Computed values

formula	theory	remark	distance to the nearest Cu atom (at the easiest hop's saddle) [Å]	height above the clean surface's outermost atom (at the easiest hop's saddle) [Å]	Bader charge (at the easiest hop's saddle) [e]	magnitude of its Hirshfeld spin moment (at the easiest hop's saddle) [μB]
isolated W adatom on Cu(111) whose top layer contains Ga at a fraction of 1/4	r²SCAN+rVV10	functionals disagree on its spin; the added element's arrangement is assumed	2.40	1.77	0.23	3.51